Calculated properties

DFT-PBEsol run on trigonal Ca4Zn4S5Se3 (P3m1, no. 156) finished: ΔE_f = -1.2 eV/atom